monoclinic ZnAg3F6 (P21/c) / HSE (remark: or more, without spin-orbit coupling) / hole mass in HSE06, in the heaviest direction 50 mₑ